At the SevenNet-l3i5 (machine-learned potential) level, NiCo$_3$Si$_8$ (space group Pmmm, No. 47) (uniaxial strain ∥ [001]: +3%) shows a strain energy per atom of 4.414 meV per atom and a uniaxial stress σ (positive in tension) of 3.849 GPa.